Calculated properties

With r2SCAN+rVV10, we obtain for HfSeZr in P4/nmm an energy of formation of -0.90 eV per atom.
With r2SCAN+D4, we obtain for AsClO₂Zn in P4mm a density of 4.44 g/cm³ and an energy above competing phases of 178 meV/atom.